DFT results

* orthorhombic Al₆P₂As₃Sb in Pmm2, neutral F interstitial defect (Fᵢ), supercell size: 24 atoms: PBEsol maximum host-atom displacement Δr_max 0.362 angstrom
* K5AuI4 in I4/mmm, neutral Li interstitial, 30-atom cell: r2SCAN maximum host-atom displacement Δr_max 0.435 angstrom
* Zn2Cr3GaSe8 in R-3m, neutral Ga interstitial, 28-atom cell: r2SCAN (remark: not the ground state) maximum host-atom displacement Δr_max 0.251 angstrom
* CaLaNi4Ge2 in P-6m2, neutral La interstitial, 32-atom cell: r2SCAN maximum host-atom displacement Δr_max 2.453 angstrom
* trigonal Sc₃RuGa₂Al₃ in P31m, neutral interstitial Ru (Ruᵢ), supercell size: 27 atoms: r2SCAN maximum host-atom displacement Δr_max 0.314 angstrom
* BiP in P2/m, neutral Bi vacancy, 32-atom cell: r2SCAN maximum host-atom displacement Δr_max 0.315 angstrom
* tetragonal K₃NiO₂ in P4₁2₁2, neutral interstitial Ni (Niᵢ), supercell size: 24 atoms: r2SCAN maximum host-atom displacement Δr_max 2.003 angstrom
* InBPAs in Pmm2, neutral P-on-As antisite, 32-atom cell: r2SCAN maximum host-atom displacement Δr_max 0.091 angstrom
* tetragonal LaRuRhAs₂ in I4̄m2, neutral H interstitial defect (Hᵢ), supercell size: 25 atoms: r2SCAN maximum host-atom displacement Δr_max 0.269 angstrom
* monoclinic Li₂PbSnS₂Se₂ in C2, neutral H interstitial defect (Hᵢ), supercell size: 32 atoms: r2SCAN maximum host-atom displacement Δr_max 0.723 angstrom
* SrLaAgSe3 in Cmcm, neutral H interstitial, 36-atom cell: r2SCAN maximum host-atom displacement Δr_max 0.099 angstrom
* rhombohedral Co₂Pd₃ in R3̄m, neutral Pd vacancy (V_Pd) (next to 3 Co and 9 Pd), supercell size: 35 atoms: r2SCAN (remark: doubtful: the cells may differ in a second way, such as a distortion that only some of them made, so their differences needn't come from the stated change) maximum host-atom displacement Δr_max 0.164 angstrom
* tetragonal NiAlS₂ in I4̄2d, neutral Li interstitial defect (Liᵢ), supercell size: 32 atoms: r2SCAN maximum host-atom displacement Δr_max 2.582 angstrom
* tetragonal Cd₄SSeTe₂ in P4̄m2, neutral H interstitial defect (Hᵢ), supercell size: 32 atoms: r2SCAN maximum host-atom displacement Δr_max 0.884 angstrom
* Y5AgCu2 in I4/mcm, neutral Cu interstitial, 32-atom cell: r2SCAN maximum host-atom displacement Δr_max 0.575 angstrom
* orthorhombic WMo₃Se₆Te₂ in Imm2, neutral O interstitial defect (Oᵢ), supercell size: 24 atoms: r²SCAN+rVV10 maximum host-atom displacement Δr_max 0.634 angstrom